Task: estimate the DFT (r2SCAN) result for CdZn3Pb2O8 [R-3m].
Answer: formation energy -1.23 eV/atom